Simulation summary

compound & case & method & remark & result \\
\hline
reaction RuCp2* → Ru(Cp)* + (Cp)* on Ru(0001) & - & r2SCAN+rVV10//rev-vdW-DF2 & the same calculation in rev-vdW-DF2 missed its lab check; the saddle is mainly another motion than the bond's breaking & E_TS − E(gas-phase reactant) -0.18 eV \\
reaction Ir(MeCp)(cod)* → Ir(cyclo[C(CH2)CHCHCHCH])(cod)* + H* on Ir(111) precovered with 5.6 CO per nm² & 1.61 nm² cell, cod: 1,5-cyclooctadiene & optB88-vdW//rev-vdW-DF2 & the same calculation in rev-vdW-DF2 missed its lab check on clean surfaces' barriers; any barrier to entering the layer is left out & E_TS − E(gas-phase reactant) -0.47 eV \\
the reaction Mo((CH3)3CN)2(N(CH3)2)2* → Mo((CH3)3CN)(N(CH3)2)2* + (CH3)3CN* on Mo(321) precovered with 1.8 (CH3)3CN per nm² & 1.67 nm² cell & RPBE//rev-vdW-DF2 & - & E_TS − E(gas-phase reactant) 1.77 eV \\
the reaction CH3OH* → CH2OH* + H* on Rh(111) precovered with 1.3 acac per nm² & 1.57 nm² cell, acac: acetylacetonate & optB88-vdW//rev-vdW-DF2 & the same calculation in rev-vdW-DF2 missed its lab check on clean surfaces' barriers; any barrier to entering the layer is left out & E_TS − E(gas-phase reactant) -0.15 eV \\
SiH4(a) → SiH3(a) + H(a) on Si-terminated t-MoSi2(112) predosed to a coverage of 9.7 F atoms/nm² & A = 1.24 nm² & optB88-vdW//rev-vdW-DF2 & the same calculation in rev-vdW-DF2 missed its lab check on clean surfaces' barriers; the barrier may be too high, as the path starts above the reactants' lowest state; the surface itself rearranges; the layer rearranges into a higher form than its reference, and a lower one may exist; may include a further rebuilding of the surface & E_TS − E(gas-phase reactant) 0.67 eV; change in transition-state energy from the clean surface, with both energies relative to the gas 0.40 eV \\
splitting of surface-bound SiI3OCH(CH3)2 into surface-bound SiI2OCH(CH3)2 and one iodine adatom on the silicon/titanium-terminated (131) face of C54 TiSi2 (a-axis shortest, c-axis longest) & - & r2SCAN+rVV10//rev-vdW-DF2 & the same calculation in rev-vdW-DF2 missed its lab check; it probably has a faster way to split; the top lies below the separated reactants or products & E_TS − E(gas-phase reactant) -2.81 eV \\
the reaction Ti(N(CH3)2)2Cl2* → Ti(N(CH3)2)Cl2* + N(CH3)2* on Al-terminated γ-TiAl(110) precovered with 7.3 Cl per nm² & 1.37 nm² cell & r2SCAN+rVV10//rev-vdW-DF2 & the same calculation in rev-vdW-DF2 missed its lab check on clean surfaces' barriers; the layer has a lower arrangement that the search missed; the surface itself rearranges; counts from the reactant's rearranged layer; the top may be too high, as its layer is in a higher form than the reactant's; the search may have missed a lower arrangement of the layer; may include a further rebuilding of the surface; the layer is metastable; any barrier to entering the layer is left out; the slab's lower magnetic state isn't used & E_TS − E(gas-phase reactant) -0.09 eV \\